orthorhombic YFeO3 [Pnma], (001) surface, 5.1 Å film
functional: r²SCAN
surface energy: 1.51 J/m2

Pt4YGe [Pmma], (001) slab, slab thickness = 13.7 Å
functional: GGA-PBEsol
surface energy: 1.02 J/m2

AlGa2Ni4Y [R-3m], (11-20) slab, slab thickness = 6.0 Å
functional: GGA-PBEsol
surface energy: 1.71 J/m2

NbGe2 [P6422], (0001) slab, slab thickness = 11.3 Å
functional: HSE
remark: doubtful: it includes the strain energy of another functional's geometry
surface energy: 2.05 J/m2

CdPb2Te3 [Immm], (001) slab, slab thickness = 19.9 Å
functional: SCAN+rVV10
remark: doubtful: it includes the strain energy of another functional's geometry
surface energy: 0.47 J/m2

VInMgCl6 [P312], (11-20) slab, slab thickness = 6.3 Å
functional: r²SCAN
remark: doubtful: the reference from which the result counts may be unsound
surface energy: 0.17 J/m2

AuTa8 [I4/mmm], (001) slab, slab thickness = 3.4 Å
functional: GGA-PBEsol
surface energy: 2.89 J/m2

ZrTiN2 [I41/amd], (001) surface, 4.4 Å film
functional: SCAN+rVV10
remark: doubtful: it includes the strain energy of another functional's geometry
surface energy: 1.75 J/m2

Cu4As [I4/m], (110) slab, slab thickness = 8.2 Å
functional: r²SCAN
surface energy: 0.14 J/m2

Al2Ni2CoTi [Cmmm], (010) slab, slab thickness = 18.6 Å
functional: HISS
remark: doubtful: it includes the strain energy of another functional's geometry
surface energy: 1.51 J/m2

Pd6Ag5Bi [Cmmm], (010) surface, 6.2 Å film
functional: GGA-PBEsol
surface energy: 1.44 J/m2

Nb2TiCN2 [I4/mmm], (110) slab, slab thickness = 4.3 Å
functional: MACE-MPA-0 (machine-learned potential)
surface energy: 1.61 J/m2

AuCu3-type Pd3Y, (111) slab, slab thickness = 7.0 Å
functional: r2SCAN+SOC
surface energy: 1.51 J/m2

tetragonal NbSrO3, (100) slab, slab thickness = 11.3 Å
functional: GGA-PBEsol
surface energy: 1.38 J/m2

VP4 [C2/m], (001) slab, slab thickness = 19.5 Å
functional: GGA-PBEsol
surface energy: 1.55 J/m2

Si2CGe [Cm], (010) slab, slab thickness = 10.0 Å
functional: vdW-DF3-opt2
remark: doubtful: it includes the strain energy of another functional's geometry
surface energy: 1.21 J/m2

Y5NiSe4 [I4/m], (001) surface, 11.4 Å film
functional: r²SCAN
surface energy: 0.68 J/m2

KRbS [Pnma], (110) slab, slab thickness = 10.6 Å
functional: GGA-PBEsol
surface energy: 0.32 J/m2

NiCo3Rh2 [P3m1], (11-20) slab, slab thickness = 3.9 Å
functional: r²SCAN
remark: doubtful: it includes the strain energy of another functional's geometry
surface energy: 2.38 J/m2

PtMg2SrSi [I4mm], (100) slab, slab thickness = 4.4 Å
functional: r²SCAN
surface energy: 0.98 J/m2

NiSr2O3Cl [P4/nmm], (100) slab, slab thickness = 3.8 Å
functional: MACE-MPA-0 (machine-learned potential)
surface energy: 0.66 J/m2

Au2Al [Pnma], (100) surface, 6.8 Å film
functional: GGA-PBEsol
surface energy: 1.36 J/m2

Mo3N2 [R-3c], (10-11) slab, slab thickness = 4.2 Å
functional: HSE03
remark: doubtful: it includes the strain energy of another functional's geometry
surface energy: 2.08 J/m2

In2RhBa [Cmcm], (001) slab, slab thickness = 12.0 Å
functional: PET-OMAD-S (machine-learned potential)
surface energy: 0.83 J/m2

Sc2InSe [R-3m], (11-20) surface, 3.6 Å film
functional: SevenNet-0 (machine-learned potential)
surface energy: 0.96 J/m2

PdMoTa2 [P4/mmm], (110) slab, slab thickness = 4.6 Å
functional: GGA-PBEsol
surface energy: 2.38 J/m2

Fe3PtNi2 [Cmmm], (100) surface, 7.2 Å film
functional: EAM (force field)
surface energy: 2.11 J/m2

Pd2TeSe6 [P-31m], (0001) slab, slab thickness = 9.7 Å
functional: r²SCAN
surface energy: 0.10 J/m2

Y2PdGa [P4/mmm], (110) surface, 7.4 Å film
functional: HSE
remark: doubtful: it includes the strain energy of another functional's geometry
surface energy: 1.15 J/m2

ordered Cd0.8Hg0.2O [C2/m], (100) slab, slab thickness = 9.6 Å
functional: optPBE-vdW
remark: doubtful: it includes the strain energy of another functional's geometry
surface energy: 1.58 J/m2

ZrCdF6 [Fm-3m], (001) slab, slab thickness = 12.7 Å
functional: GAM
remark: doubtful: it includes the strain energy of another functional's geometry
surface energy: 0.29 J/m2

Mg2Au9 [C2/m], (001) surface, 12.4 Å film
functional: r²SCAN
surface energy: 1.12 J/m2